Simulation summary

1. L10 FeNi (P4/mmm): GGA-PBEsol density ρ 8.843 g/cc, ⟨d_NN⟩ 2.467 angstrom, unit-cell edge length a 2.467 angstrom, c lattice constant 3.534 angstrom, shortest Ni–X distance (X any atom) 2.467 angstrom; vs lab value: a = 2.533, c = 3.582 Å (tetrataenite, tetraauricupride type, primitive tetragonal cell, Z=1); FeNi (tetrataenite, P4/mmm): density 8.275 g/cm³ (calculated from cell)
2. IrVO3 (R3c): GGA-PBE (remark: not the ground state) density ρ 9.058 g/cc, ⟨d_NN⟩ 2.013 angstrom, unit-cell edge length a 5.158 angstrom, c lattice constant 13.90 angstrom, mean distance between the iridium site and the 6 closest atoms 2.085 angstrom
3. cubic Rb4 Se4 Zr1 (P4̄3m), +1% biaxial strain in the (110) plane: GGA-PBEsol density ρ 3.703 g/cc, ⟨d_NN⟩ 2.948 angstrom, minimum distance from Zr to its nearest neighbors 2.529 angstrom, longest Zr bond length in the first coordination shell 2.530 angstrom, lattice strain perpendicular to the (110) planes -0.845 %
4. cubic ordered Cd₀.₂₅Hg₀.₇₅Se (P4̄3m), -0.5% biaxial strain in the (001) plane: r²SCAN density ρ 7.263 g/cc, ⟨d_NN⟩ 2.667 angstrom, minimum distance from Se to its nearest neighbors 2.660 angstrom, longest Se bond length in the first coordination shell 2.679 angstrom, lattice strain perpendicular to the (001) planes 0.784 %
5. monoclinic Al4 As1 Ga4 N7 (Cm): GGA-PBEsol density ρ 4.800 g/cc, ⟨d_NN⟩ 1.934 angstrom, unit-cell edge length a 21.98 angstrom, lattice constant b 3.225 angstrom, c lattice constant 5.650 angstrom, β angle of the conventional unit cell 104.7 deg
6. tetragonal ordered Mo₀.₅W₀.₅ (P4/mmm): GGA-PBE density ρ 14.25 g/cc, ⟨d_NN⟩ 2.670 angstrom, unit-cell edge length a 2.670 angstrom, c lattice constant 4.573 angstrom, mean distance between the tungsten site and the 12 closest atoms 2.867 angstrom
7. orthorhombic ordered Hf₀.₅Zr₀.₅O₂ (Cmmm): GGA-PBE density ρ 7.166 g/cc, ⟨d_NN⟩ 2.100 angstrom, unit-cell edge length a 6.896 angstrom, lattice constant b 6.911 angstrom, c lattice constant 3.245 angstrom, mean distance between the zirconium site and the 6 closest atoms 2.115 angstrom
8. trigonal YOF, started as C2/m: r²SCAN density ρ 5.230 g/cc, ⟨d_NN⟩ 2.314 angstrom, unit-cell edge length a 3.797 angstrom, c lattice constant 18.90 angstrom, shortest Y–X distance (X any atom) 2.262 angstrom; vs lab value: density 5.23 g/cm³ (rhombohedral, powder, X-ray density, X-ray diffraction), a = 3.82, c = 18.97 Å
9. rhombohedral ordered CdSe₀.₅Te₀.₅ (R3̄m): GGA-PBEsol density ρ 7.279 g/cc, ⟨d_NN⟩ 2.875 angstrom, unit-cell edge length a 4.085 angstrom, c lattice constant 20.43 angstrom, mean distance between the cadmium site and the 6 closest atoms 2.910 angstrom
10. In2NSb (P3m1): GGA-PBEsol density ρ 6.467 g/cc, ⟨d_NN⟩ 2.340 angstrom, unit-cell edge length a 3.878 angstrom, c lattice constant 7.203 angstrom, mean distance between the antimony site and the 4 closest atoms 2.810 angstrom
11. cubic Al1 O3 V1 (Pm3̄m): r²SCAN density ρ 4.504 g/cc, ⟨d_NN⟩ 1.946 angstrom, unit-cell edge length a 3.594 angstrom, mean distance between the vanadium site and the 12 closest atoms 2.541 angstrom
12. C54 NbSi₂: GGA-PBE density ρ 5.569 g/cc, ⟨d_NN⟩ 2.558 angstrom, unit-cell edge length a 4.815 angstrom, lattice constant b 8.501 angstrom, c lattice constant 8.688 angstrom, mean distance between the niobium site and the 10 closest atoms 2.731 angstrom; vs lab value: NbSi2 (C40, P6222): density 5.66 g/cm³